r2SCAN+rVV10 predicts that H2 adsorbed on a full inhibitor layer of benzenethiol (bound by PhSH + NH2* → C6H5S* + NH3; 3.4 per nm²) on a-Si3N4 with 4.3 NH2/nm² and 4.3 NH/nm² (1.16 nm² surface unit cell) (remark: one patch of a glass that a learned potential made; the slab has a lower form) has an adsorption-induced dipole moment per cell, positive if its positive end points away from the surface of -0.01 e Å, a zero-point energy correction to the adsorption energy of 0.05 eV and an entropy of adsorption in the harmonic approximation at 250 °C and 1 bar of -70 J/(mol K).